compound & symmetry & case & method & energy of formation [eV] \\
\hline
Hg$_{3}$Zn$_{2}$CdS$_{3}$Se$_{3}$ & P31m & neutral antisite sulfur on the selenium sublattice, pure-element reservoirs, 36-atom supercell & PBEsol & -0.13 \\
LiO & P$\bar{6}$2m & neutral lithium vacancy defect (site 2 of 2), 36-site supercell, μ_Li at the Li-rich limit & PET-OMat-S+D3(BJ) (machine-learned potential) & 3.69 \\